DFT results

Q: What does r2SCAN give for YSc3Ni4 intermetallic [R-3m]?
A: The real part of the dielectric constant at a wavelength of 633 nm is -1.5 and the imaginary relative permittivity (2nk) at 633 nm is 8.3.